Calculated properties

ordered In0.75Ga0.25N (P-4m2, #115) was studied in DFT-r2SCAN, where its V/N equals 14.5 Å3/atom.

Within PET-OMAD-S (machine-learned potential), Ta (Im-3m) (-1.5% biaxial strain in the (111) plane, other dimensions held) is found to have a strain-induced change in total energy of 9.485 meV/atom and an average of the two in-plane principal stresses (tension taken as positive) of -5.933 GPa.

Within PET-OMat-S (machine-learned potential), HgSnBiSb (I212121, #24) (remark: without LO-TO splitting) is found to have a maximum zone-center phonon frequency (no LO-TO splitting) of 157 1/cm.

Within DFT (LDA), CdZn4STe4 (Imm2, #44) is found to have a hole conductivity effective mass (directional harmonic mean) of 0.169 m₀.